Formula & Space group & Functional & Result \\
\hline
hexagonal Fe$_{2}$Cs$_{3}$F$_{9}$ & No. 194 & r²SCAN+U & m$_{e}$* (DOS) 23 m0; effective conduction band density of states (300 K) 2.7e+21 cm^-3; energy separation to the next conduction band of the same spin 0.02 eV; valence-band density-of-states effective mass 33 m0; 300 K effective density of valence-band states N$_{V}$ 4.7e+21 cm^-3; valence-band separation E$_{v1}$ − E$_{v2}$ within the VBM spin channel 0.00 eV \\
monoclinic TiBa$_{2}$Te$_{4}$ & No. 11 & r²SCAN+rVV10 & m$_{e}$* (DOS) 3.2 m0; effective conduction band density of states (300 K) 1.4e+20 cm^-3; ΔE to next CB 0.05 eV; hole effective mass m$_{p}$* 0.75 m0; valence-band density-of-states effective mass 2.2 m0; 300 K effective density of valence-band states N$_{V}$ 8.2e+19 cm^-3 \\